First-principles data

4H-SiC, O substitutional on C neighboring a Ti substitutional on Si, 4H polytype, charge +1, spin 1/2, on the hexagonal site of C and the quasi-cubic site of Si, about Cs symmetry, nucleus: C with 3 Si at 1.83 to 1.85 Å and 1 Ti at 2.00 Å, 2.0 Å from the atom with the most spin, mean of 2 alike; DD-PBE0 on HSE06 geometries; isotropic ¹³C hyperfine coupling a: -9.87 MHz; axial ¹³C hyperfine coupling b (A∥ = a + 2b): 0.61 MHz; net spin on the atom (in its Voronoi cell): -0.004 electrons
cubic C (Fd3̄m, #227), substitutional Mg atom neighboring a H interstitial defect, charge 0, spin 1/2, about Cs symmetry, nucleus: C with 3 C at 1.46 to 1.53 Å and 1 Mg at 1.80 Å, with the most spin, mean of 2 alike; DD-PBE0 on HSE06 geometries; isotropic ¹³C hyperfine coupling a: 39.7 MHz; axial ¹³C hyperfine coupling b (A∥ = a + 2b): 38.1 MHz; net spin on the atom (in its Voronoi cell): 0.305 electrons